Simulation summary

[transition-state theory on HSE06-D3(BJ)//r2SCAN+rVV10] a-HfO₂ (6.7 OH/nm²), HfCl4 adsorbed on a full inhibitor layer of methanesulfonic acid (bound by MeSO3H + OH* → CH3SO3* + H2O; 4.2 per nm²), less one molecule per cell,, 1.19 nm² cell (remark: not checked against measurements; one patch of a glass that a learned potential made; the reference layer relaxed to a lower form; with estimated vibrations): Arrhenius E_des for intact molecular desorption at 250 °C = 1.30 eV, decadic logarithm of the molecular desorption rate constant in s⁻¹ at 150 °C = 2.1, decadic logarithm of the molecular desorption rate constant in s⁻¹ at 250 °C = 5.1, decadic logarithm of the molecular desorption rate constant in s⁻¹ at 350 °C = 7.1
[rev-vdW-DF2] adlayer of RuCp on Al-terminated RuAl(100), 1.07 nm² cell: work function at an adsorbate density of 3.7 nm⁻² = 3.47 eV, mean atoms-in-molecules (Bader) net charge per adsorbate at 3.7 per square nanometre = -1.34 e
[r²SCAN] Ir (Fm-3m), cleavage on the (311) plane, cut between atomic planes 1.16 Å apart: unrelaxed separation energy at an opening displacement of 0.15 Å = 0.210 J/m^2, unrelaxed separation energy at an opening displacement of 0.3 Å = 0.695 J/m^2, unrelaxed separation energy at an opening displacement of 0.45 Å = 1.293 J/m^2, unrelaxed separation energy at an opening displacement of 0.5 Å = 1.501 J/m^2, unrelaxed separation energy at an opening displacement of 0.6 Å = 1.914 J/m^2, unrelaxed separation energy at an opening displacement of 0.8 Å = 2.706 J/m^2
[r2SCAN ΔSCF on HSE06 geometries] SiO2 on Si(001) (model 2), O atom (bonded to 2 Si at 1.61 to 1.62 Å with an angle of 170°; 2.3 Å from the defect's centre; 2.1 Å into the amorphous SiO2 from the interface) at an O vacancy (charge 0; 0.2 Å into the amorphous SiO2 from the interface) in a stack (remark: atoms' shifts narrowly missed their lab check; one small model of the interface): XPS binding-energy shift of O 1s from the same atom's defect-free value = -0.27 eV
[optB86b-vdW] sliding α-In₂Se₃ vdW bilayer (outer cation planes fourfold coordinated, initial stacking AbBcA BaCcB, final stacking AbBcA CbAaC), under a vertical pressure of 0.5 GPa, sites lettered from the bottom, anions in capitals (remark: not checked against measurements; a layer's own planes slip at some shifts, so it may keep its form only by symmetry; sensitive to the choice of valence shells): shear domain wall energy γDW from the Frenkel-Kontorova model = 0.754 eV/nm, tensile domain wall energy (Frenkel-Kontorova model) = 1.372 eV/nm, tensile domain wall width (Frenkel-Kontorova model) = 5.18 nm
[r²SCAN] a-InGaZnO (In:Ga:Zn = 2:1:1), O atom (bonded to 1 In, 1 Ga and 2 Zn; 3.09 Å from the defect) at interstitial H (charge -1; as a hydroxyl; nearest metals In at 2.5 Å, In at 2.7 Å, Zn at 2.8 Å, Zn at 2.8 Å and In at 2.9 Å) (remark: such values missed their lab check; a learned potential made the glass; the structure isn't a minimum in HSE06; metals trap two of the electrons, and in HSE06 such forms are almost never as stable as charge +1; includes a lasting rearrangement of the glass): ¹⁷O quadrupole coupling constant (C_Q) = 3.96 MHz, quadrupolar asymmetry parameter ηQ = 0.52
[optB88-vdW//rev-vdW-DF2] the reaction TiBr4* + SiH3* → TiBr3* + SiH3Br* on Si-terminated C49-TiSi2(021) (axes a < c < b) (remark: the same calculation in rev-vdW-DF2 missed its lab check; the barrier may be too low, as DFT didn't follow the whole path; a lower minimum lies just before the saddle; DFT didn't follow the whole path): activation energy relative to the separately adsorbed reactants = 0.88 eV
[ωB97M-V/SMD//B3LYP-D4] hydrolysis of the Ge–O bond of Ge(OH)₃-OSiH₃ (a cluster model of SiGe oxide) in aqueous solution, 3 further explicit waters, in pure water, associative path (remark: this method missed its lab check; in ωB97M-V/SMD it lies below a neighboring minimum, so is no barrier from that side): ΔG(TS2, 2 H transfers) vs. separated reactants at 25 °C = 48.6 kJ/mol, free energy of the third activated complex (H transfer) relative to the sum of the individual reactant free energies at 25 °C = 46.4 kJ/mol, TS4 Gibbs energy ΔG referenced to the separate reactants at 25 °C (Ge–O bond rupture) = 41.5 kJ/mol
[HSE06+rVV10 on r2SCAN+rVV10 geometries] single Au atom on free-standing monolayer 1H-WS₂ with a V_WS6 vacancy complex (one W and its six S neighbours missing), where it lands, in a periodic sheet of 74 atoms: HOMO energy referenced to vacuum at the atom-bearing face = -5.89 eV, LUMO energy referenced to vacuum at the atom-bearing face = -5.45 eV
[LAK on r2SCAN geometries] amorphous InGaZnO4 of low density (5.24 g/cm³), Ga atom (bonded to 4 O; 3.38 Å from the defect) at interstitial H (charge +1; as a hydroxyl; nearest metals In at 2.8 Å, Zn at 2.9 Å, In at 3.0 Å, Zn at 3.0 Å and In at 3.1 Å) (remark: such values missed their lab check; a learned potential made the glass; includes a lasting rearrangement of the glass): nuclear quadrupole coupling constant C_Q of ⁷¹Ga = 17.5 MHz
[rev-vdW-DF2] a 5-atom Ag cluster on α-cristobalite SiO2(101) with 4.9 F per nm², lowest form found, unreacted with the surface (remark: the same calculation in r2SCAN+rVV10 missed its lab check; the program warned about an electronic state): cluster binding energy per atom vs. separated adatoms on the surface (positive = bound) = 1.22 eV, energy required to detach a single atom from the cluster onto the bare surface as an isolated adatom = 1.56 eV, formation energy per atom relative to the bulk metal = 1.40 eV, binding energy per atom relative to free atoms (positive = bound) = 1.37 eV, energy required to break up into separate 3- and 2-atom clusters on the surface = 1.77 eV
[ωB97M-V//ωB97X-D3(BJ)] gaseous SiMe(NCO), name: (isocyanato)(methyl)silicon (remark: not checked against measurements): ionisation energy (vertical) = 8.70 eV, adiabatic IP = 8.30 eV, vertical first electron affinity = 0.54 eV, adiabatic electron affinity (EA_a) = 0.75 eV, vertical detachment energy of the anion = 0.92 eV